First-principles data

monoclinic HfO2 (space group P21/c), Sn on Hf's site next to interstitial N, charge +2, spin 1/2, about C1 symmetry, nucleus: Sn with 6 O at 2.03 to 2.29 Å, part of the defect, 3.3 Å from the atom with the most spin by DD-PBE0 on HSE06 geometries => spin-up minus spin-down electron count in the atom's Voronoi cell 0.004 electrons
4H-carborundum, molybdenum substitutional on silicon (Mo<sub>Si</sub>), 4H polytype, charge +1, spin 1/2, on the quasi-cubic site of Si, about Cs symmetry, nucleus: Mo with 4 C at 1.97 to 2.01 Å, part of the defect and with the most spin by HSE => spin-up minus spin-down electron count in the atom's Voronoi cell 0.787 electrons, atomic s spin population ρ<sub>s</sub> (PAW sphere) 0.005 electrons, p-orbital spin population in the atom's PAW sphere -0.004 electrons, integrated d spin density inside the atomic PAW sphere 0.697 electrons